{"formula": "nickel dioxide (NiO2)", "sg": "P63mc", "case": "2D slab, 4 layers", "xc": "rev-vdW-DF2", "ionization potential [eV]": 8.40}
{"formula": "Y2S2Te", "sg": "Immm", "xc": "HSE06", "lattice constant a [Å]": 4.190, "lattice constant b [Å]": 5.341, "lattice constant c [Å]": 13.49, "density [g/cm³]": 4.066, "mean distance to the nearest neighbour [Å]": 2.790, "mean distance from S to its 4 nearest neighbours [Å]": 2.722}
{"formula": "nickel germanide (NiGe)", "sg": "P4/nmm", "case": "Pt_Ni, 1 in 16", "xc": "HSE06", "substitution energy [eV]": -0.37}
{"formula": "Ti2In5", "case": "(100) surface slab, about 10 Å thick, with Ga for the outermost In", "xc": "r²SCAN", "magnetic moment [μB/atom]": 0.34}
{"formula": "MnFeCoPd(110) surface", "sg": "P4mm", "case": "3.8 Å film", "xc": "r²SCAN", "magnetic moment [μB/atom]": 2.39}
{"formula": "La2Co3RuGe4", "sg": "C222", "case": "Al_Co (site 2 of 3), 1 in 9", "xc": "r²SCAN", "lattice constant a [Å]": 5.899, "lattice constant b [Å]": 5.888, "lattice constant c [Å]": 10.26, "mean distance from the doped site to its 4 nearest neighbours [Å]": 2.503, "change in volume per atom [%]": 1.149}
{"formula": "SnSiO3", "sg": "R-3", "case": "neutral Li_i, 30-atom cell, from the pure elements", "xc": "r²SCAN", "formation energy [eV]": 0.51}
{"formula": "Si6CSn5", "sg": "C2", "xc": "PBEsol", "formation energy [eV/atom]": 0.25}
{"formula": "LaPd4Ge2", "sg": "P42/mnm", "xc": "PBEsol", "lowest optical phonon at the zone centre (negative if imaginary) [cm⁻¹]": 67.99}
{"formula": "Sc5PSe4", "sg": "I4/m", "case": "(100) surface, 17.0 Å film", "xc": "HSE03", "density of states within about 0.2 eV of the Fermi level [states/eV per atom]": 0.505}
{"formula": "ZrAgZn2", "sg": "Fm-3m", "case": "Al_Zn, 1 in 16", "xc": "PET-OMAD-S (machine-learned potential)", "substitution energy [eV]": 0.12}
{"formula": "CdSn3Zn2O6", "sg": "Cm", "xc": "r2SCAN+D3(BJ)", "theoretical widest gap near the Fermi level [eV]": 1.752, "theoretical gap between filled and empty levels [eV]": 1.752}